Computed values

Task: estimate the DFT-LDA result for orthorhombic Ta2Sr2O7 (Cmc2_1) (+1.5% uniaxial strain parallel to [010]).
Answer: electron effective mass m* 0.65 m_e

Q: What does r2SCAN meta-GGA give for monoclinic Ba2Si3O8 (P2_1) (biaxial ε_∥ = +1.5%, (001) plane)?
A: The electron effective mass m* is 0.47 m_e.